alpha-quartz silicon dioxide (P3221, #154), complex of a Na interstitial defect and a C-for-Si substitution (Na_i–C_Si), charge 0, spin 1/2, about C1 symmetry, nucleus: Na with 6 O at 2.10 to 2.77 Å, part of the defect, 2.91 Å from the atom with the most spin by DD-PBE0 on HSE06 geometries → ²³Na quadrupolar coupling constant C_Q -6.60 MHz, spin density integrated over the atom's Voronoi cell 0.004 electrons
reaction Cu(Me-amd)* → Cu* + Me-amd* on Al-terminated θ-CuAl2(001) precovered with 15.7 Al per nm², 1.46 nm² cell, Me-amd: N,N'-dimethylacetamidinate by harmonic transition-state theory on r²SCAN+rVV10//rev-vdW-DF2 (remark: the same calculation in rev-vdW-DF2 missed its lab check on clean surfaces' barriers; may be too fast, as any rise to the separated fragments isn't counted) → log10 of the reactive sticking coefficient at 300 °C 0.0
substitutional Ru_Ti at the coincidence-site interface of C54-structure TiSi2(001) with 3C-SiC(111) terminated by Si, one solute atom per 0.59 nm², matched at 3:7 surface cells, rotated by 10.7°, SiC strained by 1.6% and 1%, with a the shortest axis and c the longest by r²SCAN (remark: not checked against measurements; an idealized interface, with no sites tried inside the SiC) → bulk-to-free-surface segregation energy of a substitutional solute, bulk TiSi2 to TiSi2 fracture surface (negative ⇒ segregation favoured) -0.50 eV
TaSi2 (tantalum disilicide) (P6222, #180), unsupported nanowire of diameter 0.65 nm with its axis along [0001], made, 15 atoms per repeat, as Ta5Si10, 300 K, current along the wire by r²SCAN (remark: not checked against measurements; partly reconstructed from the ideal cut) → ballistic conductance G_b 2.00 G₀, ballistic conductance per unit area 0.469 ×10¹⁵ S/m², conductance per unit cross section relative to bulk in the ballistic limit 1.41, conductivity relative to bulk at the same constant relaxation time 1.01
t-phase HfO2 (P42/nmc) with 3.12% Be (cation-site basis) and 1.56% compensating O vacancies (O-site basis), clamped to the polar phase's (111) plane at -2% biaxial strain, in its own lowest orientation, one quasi-random Hf31BeO63 cell by HSE06 on r²SCAN+rVV10 geometries (remark: not checked against measurements; the tetragonal cell is distorted, and is tetragonal only on average) → theoretical electronic band gap (counting any defect levels) 5.95 eV
intermediate of the gas-phase ligand exchange Zr(N(CH3)2)4 + SiH2Cl2 → Zr(N(CH3)2)3Cl + SiH2ClN(CH3)2, singlet, with both the old and the new bonds by ωB97X-D3(BJ) → scissile Zr–N bond distance 2.25 Å, Mayer bond index of the Zr-N bond that the reaction cleaves 0.46, scissile Si–Cl bond distance 2.17 Å, Mayer bond index of the Si-Cl bond that the reaction cleaves 0.83, Zr–Cl distance (bond formed in the reaction) 2.74 Å, MBO(Zr–Cl) for the bond formed during the reaction 0.39
a-In–Ga–Zn–O with cation ratio In:Ga:Zn = 4:1:1, O atom (bonded to 3 In; to 3 In and 1 Zn without the defect; 2.70 Å from the defect) at interstitial H (charge -1; as H on metal; nearest metals Zn at 1.6 Å, In at 2.4 Å, Ga at 2.9 Å, In at 3.0 Å and In at 3.0 Å) by HSE06 on r²SCAN geometries (remark: such values missed their lab check; a learned potential made the glass; usually not the lowest form at this charge) → C_Q (e²qQ/h) of ¹⁷O 3.96 MHz
gaseous Pt(CO)2(NCMe), name: (acetonitrile)dicarbonylplatinum by binary-encounter-Bethe (BEB) theory on Hartree-Fock orbitals with an ωB97M-V threshold (remark: not checked against measurements) → total electron-impact ionization cross section Q_ion(10 eV) 0.151 Å², total electron-impact ionization cross section Q_ion(12 eV) 0.690 Å², total electron-impact ionization cross section Q_ion(15 eV) 2.01 Å², total electron-impact ionization cross section Q_ion(20 eV) 4.80 Å², total electron-impact ionization cross section Q_ion(30 eV) 9.99 Å², total electron-impact ionization cross section Q_ion(50 eV) 14.8 Å²